Computed values

compound  space group  case  theory  remark  result
monoclinic Hf$_2$Se$_3$TaTe$_3$  Cm, monoclinic  neutral tantalum on the hafnium site (TaHf) (next to 2 Se and 4 Te), 27-atom cell, from the pure elements  r2SCAN  doubtful: it includes the strain energy of another functional's geometry  formation energy 1.9 eV
S$_2$Sb  -  substitutional bismuth on the sulfur site (BiS) (next to 1 Sb) in a sheet, 1 in 20  BLYP+D3  -  total spin moment m$_s$ of the cell 1 μ_B; largest atomic spin magnetic moment 0.224 μ_B
cubic NbRhSb (niobium rhodium antimonide)  F$\bar{4}$3m, cubic  (110) face, 10.9 Å film  LDA  -  N(E) within ~0.2 eV of E$_F$ 0.865 states/eV per atom; largest atomic spin magnetic moment 0.020 μ_B
Fe6AlSi  P4/mmm  Ge substituting for Si, 1 in 4  mBEEF  doubtful: it includes the strain energy of another functional's geometry  substitutional energy 0.3 eV